Relaxed structures from a DFT study of Ta at the coincidence interface of Rh(111) with N-terminated TiN(111)

They can include metastable forms and reference structures, such as a clean host or a free molecule. Learned potentials proposed many of the starting structures, and made any amorphous part.

A slab (N52Rh96TaTi39), relaxed in r2SCAN with the first 42 atoms held:
188
Lattice="10.7495 0 0 -5.3747 9.3093 0 0 0 32.72" pbc="T T F"
Ti 4.55 0.288 12.48
Ti 7.422 0.958 12.477
Ti -0.469 1.658 12.48
Ti 2.421 2.4 12.529
Ti 5.373 3.112 12.477
Ti 8.263 3.81 12.477
Ti 0.378 4.551 12.488
Ti 3.299 5.223 12.488
Ti 6.228 5.936 12.48
Ti -1.627 6.724 12.529
Ti 1.257 7.416 12.488
Ti 4.141 8.067 12.529
Ti -3.73 8.833 12.622
N 0.759 2.892 13.415
N 3.698 3.566 13.418
N -1.256 5.034 13.418
N 1.645 5.73 13.367
N 4.545 6.382 13.415
N -0.37 7.916 13.415
N 2.493 8.59 13.418
N 2.907 0.768 13.537
N 5.789 1.435 13.547
N 8.667 2.158 13.547
N 6.601 4.289 13.547
N -3.284 7.118 13.537
N 5.31 9.304 13.537
Rh 4.339 1.011 15.246
Rh 9.76 1.114 15.246
Rh 6.96 5.757 15.246
Rh 1.761 1.071 15.317
Rh 6.95 1.084 15.296
Rh 8.39 3.339 15.296
Rh 0.394 3.373 15.324
Rh 3.078 3.438 15.32
Rh 5.717 3.459 15.296
Rh -1.057 5.635 15.32
Rh 1.645 5.73 15.347
Rh 4.311 5.826 15.324
Rh -2.448 7.959 15.317
Rh 0.228 7.992 15.324
Rh 2.913 8.118 15.32
Rh 5.621 8.16 15.317
Ta 7.02 2.627 5.376
N 5.833 1.49 6.332
N 8.597 2.168 6.332
N 6.629 4.223 6.332
N 10.723 0.002 6.504
N 2.895 0.732 6.504
N 0.788 2.865 6.49
N 3.717 3.577 6.49
N -1.256 5.013 6.49
N 1.645 5.73 6.477
N 4.555 6.42 6.49
N -3.309 7.147 6.504
N -0.408 7.905 6.49
N 2.474 8.601 6.49
Ti 9.101 0.438 7.313
Ti 1.227 1.197 7.302
Ti 4.083 1.919 7.313
Ti -0.815 3.375 7.304
Ti 2.039 4.065 7.282
Ti 4.915 4.777 7.304
Ti -2.875 5.524 7.313
Ti 0.005 6.221 7.282
Ti 2.89 6.905 7.282
Ti 5.78 7.634 7.302
Ti -2.071 8.359 7.302
Ti 0.835 9.038 7.304
Ti 7.02 2.627 7.819
N 0.411 4.527 8.747
N 3.303 5.263 8.747
N 1.22 7.4 8.747
N 4.546 0.254 8.769
N 7.438 0.936 8.788
N -0.438 1.672 8.769
N 2.466 2.38 8.759
N 5.346 3.11 8.788
N 8.275 3.835 8.788
N 6.201 5.955 8.769
N -1.667 6.694 8.759
N 4.136 8.116 8.759
N -3.73 8.833 8.791
Ti 0.833 2.861 9.934
Ti 3.759 3.553 9.938
Ti -1.298 4.987 9.938
Ti 1.644 5.73 9.912
Ti 4.535 6.462 9.934
Ti -0.434 7.868 9.934
Ti 2.473 8.65 9.938
Ti 2.875 0.708 9.974
Ti 5.765 1.416 9.991
Ti 8.695 2.146 9.991
Ti 6.598 4.319 9.991
Ti -3.319 7.176 9.974
Ti -5.37 9.306 9.974
N 2.044 4.061 11.11
N 0 6.219 11.11
N 2.891 6.91 11.11
N 9.09 0.467 11.174
N 1.237 1.188 11.178
N 4.114 1.914 11.174
N 7.02 2.627 11.179
N -0.825 3.344 11.156
N 4.947 4.784 11.156
N -2.895 5.5 11.174
N 5.783 7.648 11.178
N -2.085 8.354 11.178
N 0.813 9.062 11.156
Rh 0.305 0.337 17.484
Rh 3.02 0.282 17.484
Rh 5.676 0.289 17.487
Rh 8.349 0.325 17.488
Rh -1.028 2.634 17.488
Rh 1.683 2.633 17.504
Rh 4.362 2.631 17.488
Rh 7.021 2.628 17.511
Rh -2.396 4.93 17.488
Rh 0.309 4.949 17.508
Rh 2.993 4.965 17.508
Rh 5.667 4.965 17.487
Rh -1.055 7.249 17.504
Rh -3.76 7.267 17.484
Rh 1.638 7.282 17.508
Rh 4.312 7.313 17.504
Rh 0.304 1.849 19.678
Rh 2.992 1.849 19.688
Rh 5.677 1.853 19.679
Rh 8.366 1.854 19.68
Rh -1.043 4.18 19.684
Rh 1.648 4.177 19.695
Rh 4.337 4.18 19.684
Rh 7.021 4.182 19.679
Rh -2.389 6.51 19.688
Rh 0.299 6.51 19.695
Rh 2.994 6.512 19.695
Rh 5.682 6.512 19.678
Rh -3.728 8.835 19.68
Rh -1.045 8.837 19.678
Rh 1.647 8.839 19.684
Rh 4.337 8.839 19.689
Rh 1.649 1.08 21.891
Rh 4.339 1.077 21.889
Rh 7.025 1.081 21.892
Rh 9.711 1.083 21.889
Rh 0.303 3.41 21.888
Rh 2.993 3.405 21.891
Rh 5.68 3.404 21.892
Rh 8.365 3.407 21.892
Rh -1.04 5.734 21.891
Rh 1.649 5.734 21.891
Rh 4.334 5.731 21.888
Rh 7.02 5.733 21.889
Rh -2.382 8.061 21.891
Rh 0.309 8.061 21.888
Rh 2.993 8.063 21.891
Rh 5.678 8.061 21.89
Rh 0.305 0.305 24.069
Rh 2.991 0.303 24.069
Rh 5.679 0.303 24.069
Rh 8.368 0.305 24.07
Rh -1.04 2.633 24.069
Rh 1.646 2.631 24.068
Rh 4.334 2.628 24.07
Rh 7.022 2.631 24.071
Rh -2.386 4.961 24.07
Rh 0.302 4.96 24.073
Rh 2.99 4.957 24.073
Rh 5.677 4.958 24.069
Rh -3.729 7.287 24.069
Rh -1.04 7.287 24.068
Rh 1.649 7.287 24.074
Rh 4.336 7.286 24.068
Rh 0.306 1.856 26.222
Rh 2.995 1.855 26.222
Rh 5.682 1.857 26.224
Rh 8.368 1.856 26.224
Rh -1.038 4.183 26.224
Rh 1.651 4.182 26.222
Rh 4.339 4.183 26.224
Rh 7.025 4.182 26.224
Rh -2.382 6.51 26.222
Rh 0.306 6.511 26.223
Rh 2.995 6.511 26.223
Rh 5.681 6.51 26.222
Rh -3.724 8.838 26.222
Rh -1.036 8.838 26.222
Rh 1.65 8.839 26.224
Rh 4.338 8.839 26.223

A slab (N52Rh95TaTi39), relaxed in r2SCAN with the first 42 atoms held:
187
Lattice="10.7495 0 0 -5.3747 9.3093 0 0 0 32.72" pbc="T T F"
Ti 4.55 0.288 12.48
Ti 7.422 0.958 12.477
Ti -0.469 1.658 12.48
Ti 2.421 2.4 12.529
Ti 5.373 3.112 12.477
Ti 8.263 3.81 12.477
Ti 0.378 4.551 12.488
Ti 3.299 5.223 12.488
Ti 6.228 5.936 12.48
Ti -1.627 6.724 12.529
Ti 1.257 7.416 12.488
Ti 4.141 8.067 12.529
Ti -3.73 8.833 12.622
N 0.759 2.892 13.415
N 3.698 3.566 13.418
N -1.256 5.034 13.418
N 1.645 5.73 13.367
N 4.545 6.382 13.415
N -0.37 7.916 13.415
N 2.493 8.59 13.418
N 2.907 0.768 13.537
N 5.789 1.435 13.547
N 8.667 2.158 13.547
N 6.601 4.289 13.547
N -3.284 7.118 13.537
N 5.31 9.304 13.537
Rh 4.339 1.011 15.246
Rh 9.76 1.114 15.246
Rh 6.96 5.757 15.246
Rh 1.761 1.071 15.317
Rh 6.95 1.084 15.296
Rh 8.39 3.339 15.296
Rh 0.394 3.373 15.324
Rh 3.078 3.438 15.32
Rh 5.717 3.459 15.296
Rh -1.057 5.635 15.32
Rh 1.645 5.73 15.347
Rh 4.311 5.826 15.324
Rh -2.448 7.959 15.317
Rh 0.228 7.992 15.324
Rh 2.913 8.118 15.32
Rh 5.621 8.16 15.317
N 10.744 -0.001 6.517
N 2.882 0.715 6.517
N 5.777 1.433 6.506
N 8.675 2.148 6.506
N 0.817 2.861 6.507
N 3.711 3.579 6.506
N 6.607 4.301 6.506
N -1.252 5.017 6.506
N 1.645 5.73 6.5
N 4.543 6.448 6.507
N -3.317 7.166 6.518
N -0.426 7.881 6.507
N 2.475 8.595 6.506
Ti 9.091 0.48 7.276
Ti 1.231 1.195 7.286
Ti 4.124 1.907 7.276
Ti 7.019 2.627 7.264
Ti -0.836 3.346 7.268
Ti 2.057 4.058 7.265
Ti 4.949 4.774 7.267
Ti -2.906 5.494 7.276
Ti -0.009 6.209 7.264
Ti 2.886 6.923 7.264
Ti 5.779 7.639 7.285
Ti -2.076 8.356 7.286
Ti 0.82 9.07 7.268
N 4.533 0.24 8.817
N 7.434 0.955 8.804
N -0.419 1.667 8.817
N 2.467 2.384 8.816
N 5.364 3.104 8.804
N 8.261 3.822 8.805
N 0.406 4.534 8.805
N 3.3 5.255 8.805
N 6.196 5.974 8.817
N -1.664 6.691 8.817
N 1.229 7.401 8.805
N 4.132 8.115 8.816
N -3.73 8.833 8.833
Ti 5.792 1.432 9.93
Ti 8.669 2.162 9.93
Ti 0.806 2.869 9.93
Ti 3.711 3.556 9.934
Ti 6.597 4.288 9.93
Ti -1.271 5.028 9.933
Ti 1.645 5.729 9.909
Ti 4.541 6.434 9.929
Ti -0.413 7.887 9.93
Ti 2.494 8.605 9.933
Ti 10.748 0 9.968
Ti 2.88 0.712 9.969
Ti -3.319 7.17 9.968
N -0.843 3.339 11.145
N 2.056 4.056 11.124
N 4.96 4.772 11.145
N -0.011 6.211 11.124
N 2.889 6.924 11.124
N 0.817 9.08 11.145
N 9.083 0.484 11.16
N 1.233 1.186 11.186
N 4.132 1.912 11.16
N 7.019 2.627 11.16
N -2.905 5.486 11.16
N 5.786 7.645 11.185
N -2.084 8.358 11.185
Rh 0.307 0.336 17.489
Rh 3.021 0.279 17.481
Rh 5.676 0.285 17.488
Rh 8.351 0.324 17.484
Rh -1.027 2.634 17.484
Rh 1.682 2.634 17.5
Rh 4.361 2.631 17.488
Rh 7.02 2.628 17.51
Rh -2.394 4.931 17.489
Rh 0.309 4.949 17.509
Rh 2.992 4.966 17.509
Rh 5.667 4.964 17.486
Rh -1.054 7.249 17.505
Rh -3.759 7.267 17.481
Rh 1.638 7.281 17.508
Rh 4.311 7.314 17.501
Rh 0.306 1.847 19.68
Rh 3.004 1.855 19.666
Rh 5.678 1.852 19.684
Rh 8.357 1.859 19.658
Rh -1.042 4.177 19.686
Rh 1.648 4.174 19.697
Rh 4.336 4.18 19.689
Rh 7.021 4.181 19.685
Rh -2.391 6.509 19.69
Rh 0.299 6.51 19.696
Rh 2.996 6.513 19.697
Rh 5.681 6.499 19.657
Rh -3.729 8.835 19.683
Rh -1.048 8.837 19.681
Rh 1.649 8.839 19.685
Rh 4.339 8.839 19.691
Rh 1.644 1.077 21.891
Rh 4.336 1.076 21.893
Rh 7.028 1.08 21.896
Rh 9.716 1.081 21.89
Rh 0.304 3.403 21.89
Rh 2.993 3.402 21.896
Rh 5.68 3.403 21.898
Rh 8.366 3.405 21.896
Rh -1.044 5.731 21.897
Rh 1.653 5.731 21.898
Rh 4.336 5.731 21.892
Rh 7.019 5.734 21.893
Rh -2.388 8.062 21.894
Rh 0.309 8.065 21.894
Rh 2.999 8.066 21.893
Rh 5.679 8.065 21.891
Rh 2.981 0.302 24.075
Rh 5.68 0.304 24.069
Rh 8.381 0.305 24.075
Rh -1.033 2.624 24.074
Rh 1.642 2.62 24.075
Rh 4.333 2.626 24.073
Rh 7.026 2.629 24.074
Rh -2.387 4.959 24.07
Rh 0.303 4.956 24.073
Rh 2.994 4.955 24.073
Rh 5.678 4.96 24.072
Rh -3.735 7.295 24.076
Rh -1.043 7.289 24.068
Rh 1.653 7.288 24.073
Rh 4.341 7.294 24.074
Ta 0.306 0.304 24.16
Rh 2.99 1.85 26.233
Rh 5.684 1.853 26.218
Rh 8.377 1.852 26.234
Rh -1.041 4.193 26.223
Rh 1.656 4.192 26.221
Rh 4.337 4.184 26.217
Rh 7.03 4.183 26.219
Rh -2.373 6.5 26.22
Rh 0.308 6.511 26.216
Rh 2.989 6.501 26.222
Rh 5.682 6.518 26.233
Rh -1.023 8.836 26.221
Rh 1.642 8.838 26.222
Rh 0.307 1.86 26.268
Rh -3.72 8.834 26.268
Rh 4.334 8.836 26.268

A slab (N52Rh95TaTi39), relaxed in r2SCAN with the first 42 atoms held:
187
Lattice="10.7495 0 0 -5.3747 9.3093 0 0 0 32.72" pbc="T T F"
Ti 4.55 0.288 12.48
Ti 7.422 0.958 12.477
Ti -0.469 1.658 12.48
Ti 2.421 2.4 12.529
Ti 5.373 3.112 12.477
Ti 8.263 3.81 12.477
Ti 0.378 4.551 12.488
Ti 3.299 5.223 12.488
Ti 6.228 5.936 12.48
Ti -1.627 6.724 12.529
Ti 1.257 7.416 12.488
Ti 4.141 8.067 12.529
Ti -3.73 8.833 12.622
N 0.759 2.892 13.415
N 3.698 3.566 13.418
N -1.256 5.034 13.418
N 1.645 5.73 13.367
N 4.545 6.382 13.415
N -0.37 7.916 13.415
N 2.493 8.59 13.418
N 2.907 0.768 13.537
N 5.789 1.435 13.547
N 8.667 2.158 13.547
N 6.601 4.289 13.547
N -3.284 7.118 13.537
N 5.31 9.304 13.537
Rh 4.339 1.011 15.246
Rh 9.76 1.114 15.246
Rh 6.96 5.757 15.246
Rh 1.761 1.071 15.317
Rh 6.95 1.084 15.296
Rh 8.39 3.339 15.296
Rh 0.394 3.373 15.324
Rh 3.078 3.438 15.32
Rh 5.717 3.459 15.296
Rh -1.057 5.635 15.32
Rh 1.645 5.73 15.347
Rh 4.311 5.826 15.324
Rh -2.448 7.959 15.317
Rh 0.228 7.992 15.324
Rh 2.913 8.118 15.32
Rh 5.621 8.16 15.317
Ta 7.435 0.956 5.391
N 5.894 1.403 6.341
N 8.59 2.067 6.345
N 2.444 8.711 6.348
N 10.718 0.011 6.541
N 2.909 0.732 6.491
N 0.792 2.865 6.479
N 3.722 3.559 6.476
N 6.611 4.277 6.529
N -1.251 4.987 6.482
N 1.658 5.754 6.473
N 4.515 6.465 6.484
N -3.318 7.168 6.483
N -0.406 7.901 6.534
Ti 1.257 1.213 7.288
Ti 4.098 1.921 7.336
Ti -0.812 3.365 7.33
Ti 2.058 4.06 7.256
Ti 4.925 4.788 7.274
Ti -2.896 5.513 7.288
Ti -0.009 6.182 7.273
Ti 2.888 6.897 7.327
Ti 5.787 7.622 7.296
Ti -2.1 8.357 7.298
Ti 6.986 2.767 7.547
Ti 0.713 8.977 7.549
Ti 9.227 0.442 7.557
N 2.469 2.384 8.742
N 5.358 3.099 8.747
N 8.269 3.813 8.748
N 0.402 4.537 8.733
N 3.301 5.26 8.734
N 4.54 0.254 8.763
N 7.433 0.957 8.811
N -0.422 1.677 8.764
N 6.191 5.989 8.784
N -1.674 6.681 8.782
N 1.237 7.4 8.752
N 4.116 8.116 8.761
N -3.715 8.832 8.798
Ti 0.825 2.828 9.925
Ti 3.744 3.59 9.923
Ti -1.308 4.997 9.93
Ti 1.605 5.734 9.903
Ti 4.541 6.48 9.931
Ti 2.92 0.696 9.957
Ti 5.811 1.434 9.993
Ti 8.652 2.143 9.993
Ti 6.595 4.302 9.961
Ti -3.317 7.169 9.97
Ti -0.429 7.872 9.963
Ti 2.48 8.631 9.995
Ti -5.361 9.308 9.993
N -0.832 3.341 11.139
N 2.054 4.055 11.103
N 4.947 4.782 11.149
N -0.011 6.199 11.126
N 2.885 6.913 11.115
N 9.092 0.478 11.179
N 1.246 1.193 11.188
N 4.126 1.921 11.153
N 7.019 2.638 11.181
N -2.901 5.498 11.169
N 5.793 7.64 11.193
N -2.094 8.357 11.193
N 0.81 9.07 11.163
Rh 0.305 0.336 17.485
Rh 3.019 0.281 17.485
Rh 5.675 0.288 17.485
Rh 8.349 0.324 17.487
Rh -1.028 2.633 17.485
Rh 1.684 2.633 17.502
Rh 4.362 2.63 17.486
Rh 7.022 2.627 17.51
Rh -2.397 4.929 17.487
Rh 0.31 4.947 17.506
Rh 2.993 4.964 17.506
Rh 5.667 4.964 17.487
Rh -1.056 7.248 17.504
Rh -3.76 7.266 17.496
Rh 1.637 7.282 17.505
Rh 4.312 7.313 17.504
Rh 0.304 1.849 19.675
Rh 2.992 1.85 19.686
Rh 5.678 1.852 19.677
Rh 8.366 1.852 19.677
Rh -1.041 4.178 19.681
Rh 1.648 4.176 19.698
Rh 4.334 4.177 19.681
Rh 7.022 4.18 19.677
Rh -2.385 6.506 19.696
Rh 0.302 6.507 19.691
Rh 2.991 6.509 19.692
Rh 5.678 6.508 19.686
Rh -3.728 8.839 19.688
Rh -1.046 8.836 19.675
Rh 1.647 8.836 19.681
Rh 4.337 8.837 19.686
Rh 1.649 1.078 21.883
Rh 4.336 1.076 21.884
Rh 7.025 1.078 21.888
Rh 9.713 1.083 21.884
Rh 0.308 3.411 21.89
Rh 2.988 3.406 21.895
Rh 5.677 3.402 21.887
Rh 8.368 3.406 21.888
Rh -1.041 5.731 21.882
Rh 1.648 5.726 21.894
Rh 4.334 5.729 21.879
Rh 7.02 5.727 21.895
Rh -2.379 8.06 21.898
Rh 0.309 8.056 21.884
Rh 2.992 8.058 21.887
Rh 5.675 8.06 21.897
Rh 0.31 0.309 24.058
Rh 2.986 0.306 24.058
Rh 5.68 0.301 24.059
Rh 8.369 0.302 24.06
Rh -1.027 2.638 24.065
Rh 4.322 2.633 24.066
Rh 7.022 2.629 24.061
Rh 1.646 2.66 24.111
Rh 0.331 4.941 24.117
Rh 2.962 4.938 24.117
Rh -2.379 4.961 24.058
Rh 5.668 4.957 24.057
Rh -3.73 7.284 24.064
Rh -1.038 7.277 24.058
Rh 1.649 7.269 24.069
Rh 4.333 7.275 24.058
Rh 0.287 1.827 26.197
Rh 3.01 1.825 26.197
Rh 5.682 1.853 26.219
Rh 8.367 1.854 26.219
Rh -1.071 4.179 26.198
Rh 4.369 4.177 26.198
Rh 7.024 4.179 26.216
Rh -2.379 6.505 26.213
Rh 0.291 6.536 26.197
Rh 3.009 6.537 26.198
Rh 5.677 6.504 26.214
Rh -3.725 8.839 26.213
Rh -1.038 8.835 26.215
Rh 1.649 8.836 26.219
Rh 4.337 8.836 26.216

A slab (N52Rh95TaTi39), relaxed in r2SCAN with the first 42 atoms held:
187
Lattice="10.7495 0 0 -5.3747 9.3093 0 0 0 32.72" pbc="T T F"
Ti 4.55 0.288 12.48
Ti 7.422 0.958 12.477
Ti -0.469 1.658 12.48
Ti 2.421 2.4 12.529
Ti 5.373 3.112 12.477
Ti 8.263 3.81 12.477
Ti 0.378 4.551 12.488
Ti 3.299 5.223 12.488
Ti 6.228 5.936 12.48
Ti -1.627 6.724 12.529
Ti 1.257 7.416 12.488
Ti 4.141 8.067 12.529
Ti -3.73 8.833 12.622
N 0.759 2.892 13.415
N 3.698 3.566 13.418
N -1.256 5.034 13.418
N 1.645 5.73 13.367
N 4.545 6.382 13.415
N -0.37 7.916 13.415
N 2.493 8.59 13.418
N 2.907 0.768 13.537
N 5.789 1.435 13.547
N 8.667 2.158 13.547
N 6.601 4.289 13.547
N -3.284 7.118 13.537
N 5.31 9.304 13.537
Rh 4.339 1.011 15.246
Rh 9.76 1.114 15.246
Rh 6.96 5.757 15.246
Rh 1.761 1.071 15.317
Rh 6.95 1.084 15.296
Rh 8.39 3.339 15.296
Rh 0.394 3.373 15.324
Rh 3.078 3.438 15.32
Rh 5.717 3.459 15.296
Rh -1.057 5.635 15.32
Rh 1.645 5.73 15.347
Rh 4.311 5.826 15.324
Rh -2.448 7.959 15.317
Rh 0.228 7.992 15.324
Rh 2.913 8.118 15.32
Rh 5.621 8.16 15.317
N 10.744 -0.001 6.518
N 2.882 0.715 6.518
N 5.776 1.433 6.506
N 8.675 2.148 6.506
N 0.817 2.861 6.508
N 3.711 3.579 6.507
N 6.607 4.301 6.506
N -1.251 5.017 6.506
N 1.645 5.73 6.5
N 4.543 6.448 6.507
N -3.317 7.166 6.517
N -0.426 7.881 6.507
N 2.475 8.595 6.507
Ti 9.091 0.479 7.276
Ti 1.231 1.195 7.285
Ti 4.124 1.907 7.276
Ti 7.02 2.627 7.264
Ti -0.836 3.346 7.268
Ti 2.057 4.058 7.265
Ti 4.949 4.774 7.268
Ti -2.906 5.494 7.276
Ti -0.009 6.209 7.264
Ti 2.886 6.923 7.265
Ti 5.779 7.639 7.285
Ti -2.076 8.356 7.285
Ti 0.82 9.07 7.268
N 4.533 0.24 8.817
N 7.434 0.955 8.805
N -0.42 1.667 8.817
N 2.467 2.384 8.817
N 5.364 3.104 8.805
N 8.26 3.822 8.805
N 0.406 4.534 8.805
N 3.3 5.255 8.805
N 6.195 5.974 8.817
N -1.664 6.691 8.816
N 1.228 7.401 8.805
N 4.132 8.115 8.816
N -3.73 8.833 8.833
Ti 5.792 1.431 9.93
Ti 8.669 2.162 9.93
Ti 0.806 2.869 9.93
Ti 3.71 3.556 9.934
Ti 6.597 4.288 9.93
Ti -1.271 5.028 9.933
Ti 1.645 5.73 9.909
Ti 4.542 6.435 9.93
Ti -0.414 7.887 9.93
Ti 2.495 8.606 9.934
Ti 10.748 0 9.969
Ti 2.88 0.712 9.969
Ti -3.319 7.17 9.968
N -0.842 3.339 11.145
N 2.057 4.056 11.125
N 4.96 4.772 11.145
N -0.011 6.211 11.125
N 2.889 6.924 11.124
N 0.817 9.08 11.146
N 9.082 0.483 11.16
N 1.233 1.186 11.186
N 4.132 1.912 11.16
N 7.02 2.627 11.16
N -2.906 5.486 11.16
N 5.786 7.645 11.185
N -2.084 8.358 11.185
Rh 0.304 0.336 17.484
Rh 3.019 0.281 17.484
Rh 5.675 0.286 17.487
Rh 8.348 0.322 17.488
Rh -1.03 2.632 17.487
Rh 1.681 2.632 17.505
Rh 4.36 2.629 17.487
Rh 7.02 2.626 17.511
Rh -2.398 4.928 17.486
Rh 0.308 4.946 17.508
Rh 2.991 4.962 17.508
Rh 5.665 4.962 17.486
Rh -1.056 7.247 17.503
Rh -3.761 7.266 17.498
Rh 1.636 7.28 17.507
Rh 4.31 7.311 17.502
Rh 0.299 1.848 19.678
Rh 2.99 1.848 19.687
Rh 5.675 1.848 19.679
Rh 8.362 1.85 19.68
Rh -1.045 4.175 19.683
Rh 1.644 4.173 19.702
Rh 4.332 4.173 19.682
Rh 7.018 4.175 19.678
Rh -2.393 6.505 19.686
Rh 0.3 6.507 19.694
Rh 2.987 6.508 19.694
Rh 5.678 6.508 19.677
Rh -3.731 8.831 19.679
Rh -1.046 8.835 19.677
Rh 1.644 8.836 19.684
Rh 4.331 8.837 19.687
Rh 1.645 1.058 21.861
Rh 4.331 1.073 21.892
Rh 7.021 1.075 21.896
Rh 9.711 1.08 21.893
Rh 0.3 3.405 21.894
Rh 2.988 3.401 21.896
Rh 5.672 3.401 21.895
Rh 8.365 3.405 21.895
Rh -1.06 5.737 21.861
Rh 1.644 5.727 21.897
Rh 4.345 5.734 21.857
Rh 7.015 5.728 21.887
Rh -2.387 8.055 21.89
Rh 0.304 8.051 21.892
Rh 2.989 8.054 21.895
Rh 5.674 8.055 21.89
Rh 0.307 0.301 24.06
Rh 2.98 0.297 24.06
Rh 5.669 0.294 24.075
Rh 8.37 0.295 24.077
Rh -1.041 2.629 24.078
Rh 1.642 2.636 24.109
Rh 4.327 2.623 24.079
Rh 7.018 2.632 24.077
Rh 0.308 4.948 24.113
Rh 2.976 4.944 24.111
Rh -2.387 4.961 24.061
Rh 5.667 4.958 24.059
Rh -3.734 7.28 24.084
Rh -1.048 7.274 24.06
Rh 1.645 7.278 24.083
Rh 4.334 7.272 24.06
Rh 0.287 1.852 26.245
Rh 3.004 1.851 26.245
Rh 5.676 1.85 26.229
Rh 8.364 1.852 26.229
Rh -1.048 4.163 26.247
Ta 1.644 4.178 26.223
Rh 4.339 4.162 26.245
Rh 7.019 4.179 26.237
Rh -2.377 6.498 26.22
Rh 0.311 6.517 26.245
Rh 2.98 6.516 26.247
Rh 5.666 6.497 26.219
Rh -3.73 8.844 26.219
Rh -1.045 8.83 26.235
Rh 1.645 8.832 26.23
Rh 4.335 8.832 26.235
